Crystal	Space group	System	experimental value	Functional	Remark	Result
MgTlH3	Pm-3m	-	-	DFT (PBE)	doubtful	ε(0) 92
Nb4S3Se5	P3m1	-3% biaxial strain in the (0001) plane	-	PBE+D3(BJ)	-	E_strained − E_unstrained 24.75 meV per atom; average in-plane stress (tensile positive) -6.884 GPa
BiOBr	Pnma	-	-	rVV10	-	CBM effective mass 0.59 mₑ
ZrTiV2Co4Si4	Pm	-2% (001) biaxial strain	-	DFT (PBE)	-	V/N 13 Å³ per atom
WS2	P21/c	-	WS2 (2H, P63/mmc): band gap 1.35 eV (bulk)	DFT (PBE)	-	theoretical electronic band gap 0.0 eV
Ti2N2O	Cmc2_1	-	-	MACE-MPA-0 (machine-learned potential)	without LO-TO splitting	highest-frequency Γ mode without LO–TO splitting 743 cm⁻¹
BaTl2	P6_3/mmc	+0.5% (0001) biaxial strain	-	DFT (PBEsol)	-	lattice parameter a 5.272 Å; lattice parameter c 8.270 Å; calculated density 9.112 g/cc; mean nearest-neighbour (NN) spacing 3.250 Å; minimum first-shell distance around Ba 3.483 Å; distance from Ba to its farthest first-shell neighbor 4.135 Å
CsRbSnCl6	F-43m	-	-	DFT (PBE)	-	V/N 33 Å³ per atom
1T-HfS2	P-3m1	-	band gap 1.96 eV	GW (G₀W₀@PBE)	-	theoretical electronic band gap 1.8 eV
LiGaSe2	Pna21	-	-	rSCAN	doubtful: it includes the strain energy of another functional's geometry	enthalpy of formation -1.1 eV atom⁻¹
FeCo2NiB4	Amm2	[001] axis strained uniaxially by +1.2%	-	DFT (PBEsol)	-	lattice parameter a 6.014 Å; length of lattice vector b 2.815 Å; lattice parameter c 7.274 Å; calculated density 7.434 g/cc; mean nearest-neighbour (NN) spacing 1.956 Å; minimum first-shell distance around Fe 2.080 Å
Na6SbAsO8	P23	-	-	MACE-MPA-0 (machine-learned potential)	-	enthalpy of formation -1.7 eV atom⁻¹
PtNi2Al3	Fmm2	[100] axis strained uniaxially by -1.2%	-	r2SCAN meta-GGA	-	lattice parameter a 4.682 Å; length of lattice vector b 8.306 Å; lattice parameter c 8.189 Å; calculated density 8.207 g/cc; mean nearest-neighbour (NN) spacing 2.408 Å; minimum first-shell distance around Al 2.418 Å
Ba3ZrTi2O9	P4/mmm	strained +3% in shear between [100] and [001]	-	rigid-ion Morse (force field)	-	E_strained − E_unstrained 4.181 meV per atom; shear stress σ_s 3.302 GPa
MoPt2Ni2Si4	P3m1	on the lattice of CoPt2Ni2Si4	-	DFT (PBE)	-	N(E) within ~0.2 eV of E_F 0.625 states/eV per atom
Be2Ge	Fm-3m	+1.5% biaxial strain in the (110) plane	-	MACE-MPA-0 (machine-learned potential)	without LO-TO splitting	highest-frequency Γ mode without LO–TO splitting 390 cm⁻¹